DFT results

Q: What does HSE06 give for Sr(NH2)2 (#141)?
A: The theoretical least direct gap is 3.90 eV.

Q: What does r²SCAN give for LiBiS2 (Pnma)?
A: The energy of formation is -0.8 eV/atom.